Computed values

| Compound | Case | Theory | Result |
|---|---|---|---|
| Ti(OiPr)4 adsorbed on bare Al(111) | coverage 0.69 per nm², intact | vdW-DF2 | shortest O(adsorbate)-Al(surface) bond length 1.86 Å |
| Al(CH3CH(CH2)CH3)2(acac) adsorbed on Al/Cu-terminated η2-CuAl(001) (axes b < c < a) | acac: acetylacetonate | rev-vdW-DF2 | shortest adsorbate-to-substrate O–Al bond distance 1.87 Å; shortest adsorbate-to-substrate C–Al bond distance 2.13 Å; longest Al-C bond length in the adsorbate 2.00 Å; longest carbon-carbon bond length in the adsorbate 1.55 Å; longest Al-O bond length in the adsorbate 1.89 Å; longest C-O bond length in the adsorbate 1.50 Å |